DFT results

Compound, Case, Theory, Remark, Result
"slab model of the monoclinic Hf₀.₅Zr₀.₅O₂ (001) surface (P21/c, free-standing, 6 cation layers)", "Hf and Zr in alternate planes, bare", r2SCAN+rVV10, the same calculation in HSE06 missed its lab check; the k-mesh can miss a band edge, ionisation energy I from bulk Ev at the face with higher E_vac 7.73 eV; ionisation energy I from bulk Ev at the face with lower E_vac 7.62 eV
nonpolar o-phase (Pbcn) HfO₂ (111) film with 4 layers of metal ions and vacuum on both sides, "indexed on a 4.9 × 5.7 × 5.2 Å cell, bare", one-shot HSE06 on r2SCAN+rVV10 orbitals and geometries, not checked against measurements; it may have no barrier to the lower form; only metastable; the k-mesh can miss a band edge, E_vac − E_VBM averaged over both surfaces 7.79 eV; electron affinity averaged over both surfaces 2.10 eV; calculated bandgap energy (counting any surface states) 5.7 eV
"freestanding ZrO₂ membrane with (100) faces and 6 cation layers, derived from the polar oIII polymorph (Pca2_1)", "polar axis c, with 2 H2O taken up on each face per 26 Å² cell", HSE06 on r2SCAN+rVV10 geometries, this method missed its lab check; sensitive to the arrangement of H; the k-mesh can miss a band edge, ionisation energy I from bulk Ev (mean of top and bottom faces) 7.02 eV